TiNbO4 (space group Pmn21), -1.2% biaxial strain in the (100) plane by GGA-PBE → computed band gap 0.0 eV